DFT results

When CuY3Mg3Si2 (space group P-62m) is calculated with PBEsol, the electronic density of states near the Fermi level (within about 0.2 eV) is 0.300 states/eV per atom, the G_Hill is 53.64 GPa, the aggregate Young's modulus Y (VRH) is 129.8 GPa, the elastic constant C11 is 136.2 GPa, the elastic constant C12 is 29.36 GPa and the elastic constant C13 is 56.92 GPa.

We ran r2SCAN on a (110) slab of Al3ZnCo2 (space group P4/mmm) (d_slab = 8.1 Å) and found that its electronic density of states near the Fermi level (within about 0.2 eV) is 0.322 states/eV per atom, its spin polarisation in the vicinity of the Fermi level is 27.23 % and its highest spin magnetic moment among all atomic sites is 1.231 μB.